Calculated properties

At the r2SCAN level, BaO9Si3Sr2 (P-1) shows an ε(0) of 10.

According to r2SCAN, AlBCu2Se4 (I-4) has a Fröhlich binding energy for holes of 15 meV and a binding energy E_b of the Frohlich electron polaron of 7 meV.